DFT results

crystal & space group & system & functional & remark & Fermi-contact hyperfine coupling a for silicon-29 [MHz] & ²⁹Si anisotropic HFCC A$_{aniso}$ (A∥ = A$_{iso}$ + 2A_aniso) [MHz] \\
\hline
Si & - & pair made of Sb on a lattice site and C at an interstitial site, charge +2, spin 1/2, about Cs symmetry, nucleus: Si with 1 C at 1.85 Å and 3 Si at 2.34 to 2.43 Å, 1.85 Å from the atom with the most spin & HSE06 & the isotropic part lacks core polarization & 31.3 & -0.95 \\
4H-CSi & P6$_{3}$mc & pair made of a B-for-Si substitution and an O-for-C substitution, 4H polytype, charge 0, spin 1/2, on the hexagonal site of C and the quasi-cubic site of Si, about Cs symmetry, nucleus: Si with 4 C at 1.88 to 1.92 Å, 2.63 Å from the atom with the most spin & PBEsol on HSE06 geometries & the isotropic part lacks core polarization & -6.09 & -1.96 \\